First-principles data

We ran r2SCAN on Na4Si2Se5 in P-1 and found that its mean Na Bader volume is 10.0 Å³, its mean Si Bader volume is 11.1 Å³ and its mean Se Bader volume is 41.2 Å³.
We ran r2SCAN+rVV10 on Sr3Cu2O4Br2 in I4/mmm and found that its m_h* (ab plane) is 0.35 m0.